First-principles data

polar orthorhombic (Pca21) ZrO2 with Ti on 6.25% of the cation sites, (111) film at -2% biaxial strain, one quasi-random Zr30Ti2O64 cell, uniform polarization reversal through the tetragonal structure / PBEsol (remark: not checked against measurements) / switching barrier: 29.6 meV per formula unit / energy of the reversed state relative to the start, with the dopants left in place: -1.6 meV per formula unit / spontaneous polarization (half the charge switched along c): 58.6 μC/cm²